Formula  Symmetry  Case  Theory  Remark  Result
CuInTe₂  -  free-standing 2D crystal  HSEsol  -  calculated band gap 1.53 eV
MnFe₂  P-3m1  biaxially strained by -3% in the (0001) plane  r²SCAN  -  volume 9.7 Å³ per atom
Cd₂Sn₂C₃  R3m  -  r2SCAN+rVV10  -  density of states within about 0.2 eV of the Fermi level 0.199 states/eV per atom
YHF₂  P4/mmm  -  r²SCAN  doubtful  hole mass (harmonic mean over directions) 0.810 m_e